DFT results

SCAN run on Sc2RuMg (P4/mmm, #123), under 1.5 GPa finished: density of states within about 0.2 eV of the Fermi level = 0.505 states/eV per atom, mean Fermi velocity = 3.577 10⁵ m/s